DFT results

At the r2SCAN level, the RhTe2–4H-SiC(000-1) interface shows a γ_int of 1.19 J/m2. According to r²SCAN+rVV10 with HSE06 band edges, the cubic ErAuSn(100)/tetragonal InGaSb2(100) [zincblende (110)] interface (remark: 4f levels left out) has a valence band discontinuity ΔEv (positive if higher in ErAuSn) of 0.07 eV and a conduction band discontinuity ΔEc (positive if higher in ErAuSn) of -0.02 eV. At the r²SCAN+rVV10 level, Nb(110) on HfSi2(111) (C49 structure) shows an interfacial spacing d of 1.86 Å. According to r²SCAN with HSE06 band edges, the ScIr2–4H-SiC(000-1) interface (remark: this method failed its lab check) has an n-type SBH of 1.15 eV and a p-type SBH of 1.98 eV. According to r²SCAN+rVV10, orthorhombic Pd2B(010) on a cubic CoSi2(111) substrate has an ideal work of separation (W_sep) of 2.65 J/m2, a shortest nearest-neighbor distance across the interface of 2.18 Å and a junction contact potential of -0.60 eV. At the r²SCAN+rVV10 with HSE06 band edges level, a GdFeO3-type SrRuO3(100) contact on tetragonal SnO2(100) (remark: this method failed a lab check: a barrier's change between two metals on one substrate) shows an n-type SBH of 0.00 eV and a p-type SBH of 2.85 eV. At the r²SCAN+rVV10 level, I-42d ZnSnP2(100) on F-43m AlP(100), fit 2 shows an ideal work of adhesion of 2.61 J/m2, a distance between the closest film and substrate atoms of 2.34 Å and a potential step due to the interface dipole of -0.69 eV. At the a dielectric-dependent hybrid + spin-orbit coupling level, BiScO3/Ba0.5Pb0.5HfO3 on BiScO3(001) shows a valence band discontinuity ΔEv (positive if higher in BiScO3) of 0.365 eV, a computed Eg(BiScO3) of 3.488 eV and a computed Eg(Ba0.5Pb0.5HfO3) of 3.945 eV. At the r²SCAN+rVV10 level, tetragonal Mo5Ge3(100) on a tetragonal Ba4As2O(001) substrate shows a shortest nearest-neighbor distance across the interface of 2.61 Å and an interfacial dipole shift of 1.05 eV. At the r²SCAN+rVV10 with HSE06 band edges level, a NaCl-type TbAs(100) contact on tetragonal ThOS(001) (remark: this method failed a lab check: a barrier's change between two metals on one substrate; 4f levels left out) shows an n-type SBH of 0.04 eV and a p-type SBH of 1.81 eV. According to HSE06 + spin-orbit coupling, the In0.1875Al0.375Ga0.4375Sb/GaSb heterojunction (substrate: GaSb(001)) has a conduction band discontinuity ΔEc (positive if higher in GaSb) of -0.280 eV, a valence band discontinuity ΔEv (positive if higher in In0.1875Al0.375Ga0.4375Sb) of -0.101 eV, a computed Eg(In0.1875Al0.375Ga0.4375Sb) of 0.969 eV and a computed Eg(GaSb) of 0.589 eV. According to r²SCAN+rVV10 with HSE06 band edges, monolayer MoSi2N4 on TiTe2 (remark: this method failed a lab check: a barrier's change between two contacts, against spectra) has an n-type SBH of 1.367 eV and a p-type SBH of 1.01 eV. At the r2SCAN level, the Al–6H-SiC(0001) interface shows a γ_int of 1.51 J/m2. According to r²SCAN+rVV10 with HSE06 band edges, CuZn(110) on LaPO4(001) (monazite structure) has an n-type SBH of 3.19 eV. At the r2SCAN level, Ti in place of Ni at the interface of NiSi2(111) on Si(111), type B (1.95×10¹⁴ per cm²) (remark: another sort of site lies lower; an idealized interface; this method failed its lab check) shows a Schottky barrier height for electrons of 0.12 eV and a Schottky barrier height to p-type material, φBp of 0.66 eV. At the r²SCAN+rVV10 level, cubic SrF2(111) on a tetragonal WSi2(110) substrate (remark: this method missed its lab check) shows a film material's bulk static relative permittivity normal to the interface of 6.49 and a high-frequency relative permittivity ε∞ of the film's bulk crystal along the interface normal of 2.18. According to a dielectric-dependent hybrid + spin-orbit coupling, the LaScO3/LaScxIn1−xO3 (x = 0.25) heterojunction (substrate: LaSc0.25In0.75O3(001)) has a valence band discontinuity ΔEv (positive if higher in LaScO3) of -0.098 eV, a computed Eg(LaScO3) of 6.090 eV and a computed Eg(LaSc0.25In0.75O3) of 5.433 eV. At the r²SCAN+rVV10 level, I-42d AgGaS2(101) on Ia-3 Pr2O3(100) shows an ideal work of separation (W_sep) of 0.99 J/m2, a shortest nearest-neighbor distance across the interface of 1.80 Å and an interfacial dipole shift of 2.02 eV. According to r²SCAN with HSE06 band edges, TiZn3 on ZnO(10-10) (remark: this method failed its lab check) has an n-type SBH of -0.42 eV and a p-type SBH of 2.92 eV. At the r²SCAN with HSE06 band edges level, Be4B on Si(110) (remark: this method failed its lab check) shows an n-type SBH of 0.25 eV and a p-type SBH of 0.87 eV. According to r²SCAN+rVV10, zircon-type HfSiO4(100) on a cubic ZnTe(110) substrate has an ideal work of separation (W_sep) of 0.74 J/m2, a shortest nearest-neighbor distance across the interface of 2.04 Å and an interfacial dipole shift of -0.14 eV. According to r2SCAN, Bi in place of Ge or Si at the interface of SiO2 on Si0.75Ge0.25(001) (1.66×10¹⁴ per cm²) (remark: the reference site may not be converged; an idealized interface; this method failed its lab check) has a ΔE_seg (Si0.75Ge0.25 bulk → interface) of -0.04 eV. According to r²SCAN with HSE06 band edges, the TaN–CdSe(10-10) interface (remark: this method failed a lab check: a barrier's change between two contacts on one III–V crystal; this method failed a lab check: a barrier's change between two nitrides or other such compounds on Si or Ge) has an n-type SBH of -0.15 eV and a p-type SBH of 1.57 eV. At the HSE06 level, the cubic CdSe(110)/tetragonal CuGaTe2(110) interface (remark: this method missed its lab check) shows a conduction band discontinuity ΔEc (positive if higher in CdSe) of -1.01 eV. At the r²SCAN+rVV10 level, Pm-3m SrHg(100) on P63mc ZnS(10-10) [4H polytype] shows a shortest nearest-neighbor distance across the interface of 2.88 Å and an interfacial dipole shift of -1.64 eV. According to r²SCAN+rVV10 with HSE06 band edges, Pd(111) in contact with ZnWO4(010) (wolframite structure) has an n-type SBH of 1.11 eV. At the HSE06 level, the heterojunction formed by Si0.5Ge0.5 on (001)-oriented Ge (remark: the alloy is an ordered stand-in) shows a valence band discontinuity ΔEv (positive if higher in Si0.5Ge0.5) of -0.11 eV and a conduction band discontinuity ΔEc (positive if higher in Si0.5Ge0.5) of -0.22 eV. At the r²SCAN+rVV10 with HSE06 band edges level, the PtTe/1L-MoS2 junction (remark: this method failed a lab check: a barrier's change between two contacts, against spectra) shows an n-type SBH of 0.744 eV and a p-type SBH of 1.334 eV. At the r2SCAN level, the a-Al2O3–crystalline Ti3MoN4 interface, interfacial oxygen 2 nm⁻² (remark: a learned potential made the glass; this method failed its lab check) shows a Φm,eff of 4.619 eV. According to HSE06, Ti in place of Ni at the interface of NiSi(010) on Si(001) (1.69×10¹⁴ per cm²) (remark: another sort of site lies lower; an idealized interface; the same calculation in r2SCAN failed its lab check) has an E(Ni site, 2nd NiSi atomic layer) − E(main interface site) of 0.00 eV, an energy relative to the main interface site (Si site, third atomic layer of NiSi) of 0.02 eV and an energy for Ni-site substitution in the NiSi interior with respect to the main interfacial site of 1.09 eV. At the r2SCAN level, a substitutional Mn impurity (Al or Ga site) at the Al0.5Ga0.5As/GaAs(001) interface (2D concentration of 1.56×10¹⁴ atoms per cm²) shows an energy for Al-site substitution in the Al0.5Ga0.5As interior with respect to the main interfacial site of 0.05 eV and an energy for Ga-site substitution in the Al0.5Ga0.5As interior with respect to the main interfacial site of 0.04 eV. According to r²SCAN+rVV10 with HSE06 band edges, Cmc21 BaMgF4(010) on I-42d CdGeAs2(110) has a valence band discontinuity ΔEv (positive if higher in BaMgF4) of -5.64 eV and a conduction band discontinuity ΔEc (positive if higher in BaMgF4) of 3.37 eV.